Simulation summary

| formula | space group | functional | remark | result |
|---|---|---|---|---|
| PdPtS2 | Pmmm | r2SCAN with spin–orbit coupling | The undoped crystal's own electrons and holes change the coefficient by 10 μV/K or more up to 10¹⁹ per cm³ at 300 K, up to 10²⁰ at 600 K and up to 10²⁰ at 900 K, and the second set's often at heavier doping and lower temperature too. Those values hang on the gap, and on giving electrons and holes the same relaxation time. r2SCAN usually makes a gap too narrow. HSE06 gives these bands a gap of 0.96 eV | undoped conductivity σ divided by scattering time τ at 300 K 0.083 ×10¹⁸ per Ω m s; undoped conductivity σ divided by scattering time τ at 600 K 1.3 ×10¹⁸ per Ω m s; undoped conductivity σ divided by scattering time τ at 900 K 4.7 ×10¹⁸ per Ω m s |
| Cu2HgSnTe2S2 | Fmm2 | r2SCAN with spin–orbit coupling | The undoped crystal's own electrons and holes change the coefficient by 10 μV/K or more up to 10²⁰ per cm³ at 300 K, up to 10²⁰ at 600 K and up to 10²¹ at 900 K, and the second set's often at heavier doping and lower temperature too. Those values, of which some even have their sign reversed, hang on the overlap, and on giving electrons and holes the same relaxation time. r2SCAN can close a real gap. HSE06 gives these bands a gap of 0.23 eV | undoped conductivity σ divided by scattering time τ at 300 K 6.0 ×10¹⁸ per Ω m s; undoped conductivity σ divided by scattering time τ at 600 K 8.1 ×10¹⁸ per Ω m s; undoped conductivity σ divided by scattering time τ at 900 K 11 ×10¹⁸ per Ω m s |
| Sr2ScTaS6 | P21/c | HSE06 with spin–orbit coupling | - | undoped conductivity σ divided by scattering time τ at 900 K 0.00037 ×10¹⁸ per Ω m s |
| BaLaCuTeSe2 | Cmcm | HSE06 with spin–orbit coupling | - | σa/τ (undoped, 900 K) 0.00051 ×10¹⁸ per Ω m s; intrinsic b-axis conductivity per unit relaxation time (σb/τ) at T = 900 K 0.00014 ×10¹⁸ per Ω m s; relaxation-time-normalized electrical conductivity of the undoped crystal parallel to the c axis at 900 K 0.00024 ×10¹⁸ per Ω m s |
| Ag2SnTe2S | Cmc21 | r2SCAN with spin–orbit coupling | The undoped crystal's own electrons and holes change the coefficient by 10 μV/K or more up to 10¹⁹ per cm³ at 300 K, up to 10²⁰ at 600 K and up to 10²⁰ at 900 K, and the second set's often at heavier doping and lower temperature too. Those values, of which some even have their sign reversed, hang on the gap, and on giving electrons and holes the same relaxation time. r2SCAN usually makes a gap too narrow. HSE06 gives these bands a gap of 0.52 eV | undoped conductivity σ divided by scattering time τ at 300 K 0.12 ×10¹⁸ per Ω m s; undoped conductivity σ divided by scattering time τ at 600 K 0.91 ×10¹⁸ per Ω m s; undoped conductivity σ divided by scattering time τ at 900 K 2.0 ×10¹⁸ per Ω m s |
| ZnTa2N4 | Fd-3m | r2SCAN with spin–orbit coupling | The undoped crystal's own electrons and holes change the coefficient by 10 μV/K or more up to 10¹⁸ per cm³ at 600 K and up to 10¹⁹ at 900 K, and the second set's often at heavier doping and lower temperature too. Those values, of which some even have their sign reversed, hang on the gap, and on giving electrons and holes the same relaxation time. r2SCAN usually makes a gap too narrow. HSE06 gives these bands a gap of 1.10 eV | undoped conductivity σ divided by scattering time τ at 300 K 3.8e-05 ×10¹⁸ per Ω m s; undoped conductivity σ divided by scattering time τ at 600 K 0.024 ×10¹⁸ per Ω m s; undoped conductivity σ divided by scattering time τ at 900 K 0.29 ×10¹⁸ per Ω m s |
| AgCuCdSiTe4 | I-4 | r2SCAN with spin–orbit coupling | The undoped crystal's own electrons and holes change the coefficient by 10 μV/K or more up to 10¹⁸ per cm³ at 600 K and up to 10¹⁹ at 900 K, and the second set's often at heavier doping and lower temperature too. Those values, of which some even have their sign reversed, hang on the gap, and on giving electrons and holes the same relaxation time. r2SCAN usually makes a gap too narrow. HSE06 gives these bands a gap of 0.96 eV | σa/τ (undoped, 300 K) 5.8e-05 ×10¹⁸ per Ω m s; σa/τ (undoped, 600 K) 0.023 ×10¹⁸ per Ω m s; σa/τ (undoped, 900 K) 0.25 ×10¹⁸ per Ω m s; relaxation-time-normalized electrical conductivity of the undoped crystal parallel to the c axis at 300 K 5.9e-05 ×10¹⁸ per Ω m s; relaxation-time-normalized electrical conductivity of the undoped crystal parallel to the c axis at 600 K 0.022 ×10¹⁸ per Ω m s; relaxation-time-normalized electrical conductivity of the undoped crystal parallel to the c axis at 900 K 0.21 ×10¹⁸ per Ω m s |
| silver orthothiophosphate | Pmn21 | r2SCAN with spin–orbit coupling | - | σa/τ (undoped, 900 K) 0.00055 ×10¹⁸ per Ω m s; intrinsic b-axis conductivity per unit relaxation time (σb/τ) at T = 900 K 0.00042 ×10¹⁸ per Ω m s; relaxation-time-normalized electrical conductivity of the undoped crystal parallel to the c axis at 900 K 0.00032 ×10¹⁸ per Ω m s |
| Hf2ZrN4 | Cmcm | r2SCAN with spin–orbit coupling | The undoped crystal's own electrons and holes change the coefficient by 10 μV/K or more up to 10¹⁸ per cm³ at 300 K, up to 10¹⁹ at 600 K and up to 10²⁰ at 900 K, and the second set's often at heavier doping and lower temperature too. Those values, of which some even have their sign reversed, hang on the gap, and on giving electrons and holes the same relaxation time. r2SCAN usually makes a gap too narrow. HSE06 gives these bands a gap of 0.72 eV | relaxation-time-normalized electrical conductivity of the undoped crystal parallel to the c axis at 300 K 0.024 ×10¹⁸ per Ω m s; relaxation-time-normalized electrical conductivity of the undoped crystal parallel to the c axis at 600 K 0.72 ×10¹⁸ per Ω m s; relaxation-time-normalized electrical conductivity of the undoped crystal parallel to the c axis at 900 K 2.7 ×10¹⁸ per Ω m s |
| MgNb2O4 | Pbcm | r2SCAN with spin–orbit coupling | - | σa/τ (undoped, 900 K) 0.00091 ×10¹⁸ per Ω m s; intrinsic b-axis conductivity per unit relaxation time (σb/τ) at T = 900 K 0.00093 ×10¹⁸ per Ω m s; relaxation-time-normalized electrical conductivity of the undoped crystal parallel to the c axis at 900 K 0.00093 ×10¹⁸ per Ω m s |
| rhombohedral diantimony triselenide | - | r2SCAN with spin–orbit coupling | The undoped crystal's own electrons and holes change the coefficient by 10 μV/K or more up to 10¹⁸ per cm³ at 300 K, up to 10¹⁹ at 600 K and up to 10²⁰ at 900 K, and the second set's often at heavier doping and lower temperature too. Those values hang on the gap, and on giving electrons and holes the same relaxation time. r2SCAN usually makes a gap too narrow. HSE06 gives these bands a gap of 0.19 eV | σa/τ (undoped, 300 K) 0.11 ×10¹⁸ per Ω m s; σa/τ (undoped, 600 K) 0.74 ×10¹⁸ per Ω m s; σa/τ (undoped, 900 K) 2.3 ×10¹⁸ per Ω m s; relaxation-time-normalized electrical conductivity of the undoped crystal parallel to the c axis at 300 K 0.086 ×10¹⁸ per Ω m s; relaxation-time-normalized electrical conductivity of the undoped crystal parallel to the c axis at 600 K 0.42 ×10¹⁸ per Ω m s; relaxation-time-normalized electrical conductivity of the undoped crystal parallel to the c axis at 900 K 1.1 ×10¹⁸ per Ω m s |
| Ca2PtO4 | Cmmm | r2SCAN with spin–orbit coupling | - | undoped conductivity σ divided by scattering time τ at 900 K 0.00030 ×10¹⁸ per Ω m s |
| NdPdAs | P63/mmc | HSE06 | - | undoped conductivity σ divided by scattering time τ at 300 K 71 ×10¹⁸ per Ω m s; undoped conductivity σ divided by scattering time τ at 600 K 76 ×10¹⁸ per Ω m s; undoped conductivity σ divided by scattering time τ at 900 K 84 ×10¹⁸ per Ω m s |
| SmAlGe | I41md | HSE06 | - | undoped conductivity σ divided by scattering time τ at 300 K 29 ×10¹⁸ per Ω m s; undoped conductivity σ divided by scattering time τ at 600 K 40 ×10¹⁸ per Ω m s; undoped conductivity σ divided by scattering time τ at 900 K 56 ×10¹⁸ per Ω m s |
| AgIn2PSe2 | I-4m2 | HSE06 with spin–orbit coupling | - | undoped conductivity σ divided by scattering time τ at 600 K 0.0013 ×10¹⁸ per Ω m s; undoped conductivity σ divided by scattering time τ at 900 K 0.037 ×10¹⁸ per Ω m s |
| AlTe | P63/mmc | r2SCAN with spin–orbit coupling | The undoped crystal's own electrons and holes change the coefficient by 10 μV/K or more up to 10¹⁸ per cm³ at 900 K, and the second set's often at heavier doping and lower temperature too. Those values hang on the gap, and on giving electrons and holes the same relaxation time. r2SCAN usually makes a gap too narrow. HSE06 gives these bands a gap of 1.38 eV | σa/τ (undoped, 600 K) 0.00020 ×10¹⁸ per Ω m s; σa/τ (undoped, 900 K) 0.012 ×10¹⁸ per Ω m s; relaxation-time-normalized electrical conductivity of the undoped crystal parallel to the c axis at 600 K 0.00040 ×10¹⁸ per Ω m s; relaxation-time-normalized electrical conductivity of the undoped crystal parallel to the c axis at 900 K 0.021 ×10¹⁸ per Ω m s |
| In2SeS2 | P-3m1 | r2SCAN with spin–orbit coupling | The undoped crystal's own electrons and holes change the coefficient by 10 μV/K or more up to 10¹⁸ per cm³ at 600 K and up to 10²⁰ at 900 K, and the second set's often at heavier doping and lower temperature too. Those values, of which some even have their sign reversed, hang on the gap, and on giving electrons and holes the same relaxation time. r2SCAN usually makes a gap too narrow. HSE06 gives these bands a gap of 1.02 eV | undoped conductivity σ divided by scattering time τ at 600 K 0.035 ×10¹⁸ per Ω m s; undoped conductivity σ divided by scattering time τ at 900 K 0.51 ×10¹⁸ per Ω m s |
| BaSr3Bi2O | I4mm | r2SCAN with spin–orbit coupling | The undoped crystal's own electrons and holes change the coefficient by 10 μV/K or more up to 10¹⁹ per cm³ at 900 K, and the second set's often at heavier doping and lower temperature too. Those values hang on the gap, and on giving electrons and holes the same relaxation time. r2SCAN usually makes a gap too narrow. HSE06 gives these bands a gap of 0.68 eV | undoped conductivity σ divided by scattering time τ at 300 K 3.3e-05 ×10¹⁸ per Ω m s; undoped conductivity σ divided by scattering time τ at 600 K 0.017 ×10¹⁸ per Ω m s; undoped conductivity σ divided by scattering time τ at 900 K 0.17 ×10¹⁸ per Ω m s |
| Sr3Zn2P4 | C2/m | HSE06 with spin–orbit coupling | - | electrical conductivity divided by relaxation time (undoped, third-best conducting axis, 300 K) 0.0016 ×10¹⁸ per Ω m s; electrical conductivity divided by relaxation time (undoped, third-best conducting axis, 600 K) 0.042 ×10¹⁸ per Ω m s; electrical conductivity divided by relaxation time (undoped, third-best conducting axis, 900 K) 0.12 ×10¹⁸ per Ω m s |
| BeCdSi2P4 | I-4 | r2SCAN with spin–orbit coupling | - | undoped conductivity σ divided by scattering time τ at 900 K 0.00062 ×10¹⁸ per Ω m s |
| PrSF | P4/nmm | r2SCAN with spin–orbit coupling | - | σa/τ (undoped, 900 K) 0.00038 ×10¹⁸ per Ω m s; relaxation-time-normalized electrical conductivity of the undoped crystal parallel to the c axis at 900 K 0.00012 ×10¹⁸ per Ω m s |
| HgCd2SeS2 | Cmc21 | HSE06 with spin–orbit coupling | - | undoped conductivity σ divided by scattering time τ at 900 K 0.0014 ×10¹⁸ per Ω m s |
| BaCuSi2P3 | P21/m | HSE06 with spin–orbit coupling | - | largest principal value of the undoped σ/τ tensor at 600 K 0.00012 ×10¹⁸ per Ω m s; largest principal value of the undoped σ/τ tensor at 900 K 0.0080 ×10¹⁸ per Ω m s; σ/τ (no doping, second principal direction, T = 600 K) 9.9e-05 ×10¹⁸ per Ω m s; σ/τ (no doping, second principal direction, T = 900 K) 0.0068 ×10¹⁸ per Ω m s; electrical conductivity divided by relaxation time (undoped, third-best conducting axis, 600 K) 2.6e-05 ×10¹⁸ per Ω m s; electrical conductivity divided by relaxation time (undoped, third-best conducting axis, 900 K) 0.0020 ×10¹⁸ per Ω m s |
| InGaAlSb3 | Imm2 | r2SCAN with spin–orbit coupling | The undoped crystal's own electrons and holes change the coefficient by 10 μV/K or more up to 10¹⁸ per cm³ at 600 K and up to 10¹⁹ at 900 K, and the second set's often at heavier doping and lower temperature too. Those values, of which some even have their sign reversed, hang on the gap, and on giving electrons and holes the same relaxation time. r2SCAN usually makes a gap too narrow. HSE06 gives these bands a gap of 0.72 eV | σa/τ (undoped, 300 K) 0.00012 ×10¹⁸ per Ω m s; σa/τ (undoped, 600 K) 0.030 ×10¹⁸ per Ω m s; σa/τ (undoped, 900 K) 0.30 ×10¹⁸ per Ω m s; intrinsic b-axis conductivity per unit relaxation time (σb/τ) at T = 300 K 0.00012 ×10¹⁸ per Ω m s; intrinsic b-axis conductivity per unit relaxation time (σb/τ) at T = 600 K 0.027 ×10¹⁸ per Ω m s; intrinsic b-axis conductivity per unit relaxation time (σb/τ) at T = 900 K 0.25 ×10¹⁸ per Ω m s |
| cobalt phosphosulphide | Pbca | HSE06 with spin–orbit coupling | - | σa/τ (undoped, 900 K) 6.8e-05 ×10¹⁸ per Ω m s; intrinsic b-axis conductivity per unit relaxation time (σb/τ) at T = 900 K 0.00015 ×10¹⁸ per Ω m s; relaxation-time-normalized electrical conductivity of the undoped crystal parallel to the c axis at 900 K 0.00010 ×10¹⁸ per Ω m s |
| SrAl2Ge2 | P-3m1 | r2SCAN with spin–orbit coupling | The undoped crystal's own electrons and holes change the coefficient by 10 μV/K or more up to 10²⁰ per cm³ at 300 K, up to 10²⁰ at 600 K and up to 10²⁰ at 900 K, and the second set's often at heavier doping and lower temperature too. Those values, of which some even have their sign reversed, hang on the overlap, and on giving electrons and holes the same relaxation time. r2SCAN can close a real gap. HSE06 gives these bands no gap | undoped conductivity σ divided by scattering time τ at 300 K 13 ×10¹⁸ per Ω m s; undoped conductivity σ divided by scattering time τ at 600 K 18 ×10¹⁸ per Ω m s; undoped conductivity σ divided by scattering time τ at 900 K 24 ×10¹⁸ per Ω m s |
| SrGeSe2 | Pmc21 | HSE06 with spin–orbit coupling | - | σa/τ (undoped, 600 K) 0.00015 ×10¹⁸ per Ω m s; σa/τ (undoped, 900 K) 0.010 ×10¹⁸ per Ω m s; intrinsic b-axis conductivity per unit relaxation time (σb/τ) at T = 600 K 0.00013 ×10¹⁸ per Ω m s; intrinsic b-axis conductivity per unit relaxation time (σb/τ) at T = 900 K 0.0083 ×10¹⁸ per Ω m s; relaxation-time-normalized electrical conductivity of the undoped crystal parallel to the c axis at 600 K 7.9e-05 ×10¹⁸ per Ω m s; relaxation-time-normalized electrical conductivity of the undoped crystal parallel to the c axis at 900 K 0.0047 ×10¹⁸ per Ω m s |
| NbS4 | C2/c | r2SCAN with spin–orbit coupling | The undoped crystal's own electrons and holes change the coefficient by 10 μV/K or more up to 10¹⁸ per cm³ at 900 K, and the second set's often at heavier doping and lower temperature too. Those values hang on the gap, and on giving electrons and holes the same relaxation time. r2SCAN usually makes a gap too narrow | largest principal value of the undoped σ/τ tensor at 600 K 0.00054 ×10¹⁸ per Ω m s; largest principal value of the undoped σ/τ tensor at 900 K 0.036 ×10¹⁸ per Ω m s; σ/τ (no doping, second principal direction, T = 600 K) 0.00040 ×10¹⁸ per Ω m s; σ/τ (no doping, second principal direction, T = 900 K) 0.020 ×10¹⁸ per Ω m s; electrical conductivity divided by relaxation time (undoped, third-best conducting axis, 600 K) 6.5e-05 ×10¹⁸ per Ω m s; electrical conductivity divided by relaxation time (undoped, third-best conducting axis, 900 K) 0.0041 ×10¹⁸ per Ω m s |
| K2Cu2ThS4 | C2/m | HSE06 with spin–orbit coupling | - | largest principal value of the undoped σ/τ tensor at 900 K 0.00011 ×10¹⁸ per Ω m s; σ/τ (no doping, second principal direction, T = 900 K) 4.2e-05 ×10¹⁸ per Ω m s; electrical conductivity divided by relaxation time (undoped, third-best conducting axis, 900 K) 5.9e-06 ×10¹⁸ per Ω m s |
| Ta3S2 | Aem2 | r2SCAN with spin–orbit coupling | The undoped crystal's own electrons and holes change the coefficient by 10 μV/K or more up to 10²⁰ per cm³ at 300 K, up to 10²⁰ at 600 K and up to 10²¹ at 900 K, and the second set's often at heavier doping and lower temperature too. Those values hang on the overlap, and on giving electrons and holes the same relaxation time. r2SCAN can close a real gap. HSE06 gives these bands no gap | relaxation-time-normalized electrical conductivity of the undoped crystal parallel to the c axis at 300 K 6.8 ×10¹⁸ per Ω m s; relaxation-time-normalized electrical conductivity of the undoped crystal parallel to the c axis at 600 K 13 ×10¹⁸ per Ω m s; relaxation-time-normalized electrical conductivity of the undoped crystal parallel to the c axis at 900 K 19 ×10¹⁸ per Ω m s |
| L21 Ru2NbAl | - | HSE06 with spin–orbit coupling | - | undoped conductivity σ divided by scattering time τ at 300 K 0.045 ×10¹⁸ per Ω m s; undoped conductivity σ divided by scattering time τ at 600 K 0.85 ×10¹⁸ per Ω m s; undoped conductivity σ divided by scattering time τ at 900 K 3.0 ×10¹⁸ per Ω m s |
| ordered In0.75Al0.25Sb | P-43m | r2SCAN with spin–orbit coupling | The undoped crystal's own electrons and holes change the coefficient by 10 μV/K or more up to 10¹⁸ per cm³ at 600 K and up to 10¹⁹ at 900 K, and the second set's often at heavier doping and lower temperature too. Those values, of which some even have their sign reversed, hang on the gap, and on giving electrons and holes the same relaxation time. r2SCAN usually makes a gap too narrow. HSE06 gives these bands a gap of 0.60 eV | undoped conductivity σ divided by scattering time τ at 300 K 0.00055 ×10¹⁸ per Ω m s; undoped conductivity σ divided by scattering time τ at 600 K 0.060 ×10¹⁸ per Ω m s; undoped conductivity σ divided by scattering time τ at 900 K 0.34 ×10¹⁸ per Ω m s |